Compound, Space group, Method, Remark, ΔH_mix relative to Pb₂Ge₂Se₃Te₃ (Cm) and Pb₂Ge₂S₃Te₃ (Cm) [meV per atom]
Pb₂Ge₂SeS₂Te₃, Cm, PBEsol, doubtful: it includes the strain energy of another functional's geometry, 1.921